Calculations on the reactant complex (RC) of the protolysis Sn(CH₃)F₃(g) + HF(g) → SnF₄(g) + CH₄(g) (spin multiplicity 1) with ωB97X-D3(BJ) yield a tin–carbon distance for the bond that the reaction cleaves of 2.09 Å, a Sn–C Mayer BO (bond cleaved in the reaction) of 1.10, a hydrogen–fluorine distance for the bond that the reaction cleaves of 0.95 Å, a H–F Mayer BO (bond cleaved in the reaction) of 0.90, a Sn–F distance (bond formed in the reaction) of 2.82 Å and a Sn–F Mayer BO (bond made in the reaction) of 0.14.
With ωB97X-D3(BJ), we obtain for the gas-phase conversion of Sn(CH₃)₄ to Sn(CH₃)₃Cl via protonolysis by HCl with release of CH₄ a length of the first reactant's tin–carbon bond undergoing reaction of 2.14 Å, a BO_Mayer(Sn–C) of the reacting bond in reactant 1 of 1.02, a first reactant's Hirshfeld charge on tin of 0.52 e, a separation between the H and Cl atoms of the second reactant's reacting bond of 1.28 Å and a MBO of the reacting H–Cl bond in reactant 2 of 0.99.
With ωB97X-D3(BJ), we obtain for the In(CH₃)₃ + SnCl₄ → In(CH₃)₂Cl + Sn(CH₃)Cl₃ ligand-exchange transition state in the gas phase (reaction path with 2S+1 = 1) a forming Sn–C bond length of 2.85 Å and a BO_Mayer(Sn–C) of the forming bond of 0.29.